First-principles data

compound  system  functional  remark  defect level (+4/+2) above E$_{V}$ of a-ZrO$_{2}$ [eV]
an O vacancy with added N near the interface of amorphous ZrO2 on amorphous Al2O3  0.1 Å into the amorphous Al2O3 from interface 1  HISS  one site in one model; a nearby site is lower; a lower state of another sort isn't counted; includes a wider rearrangement of the stack; an unsure charge correction; the same calculation in HSE06 missed its lab check  1.63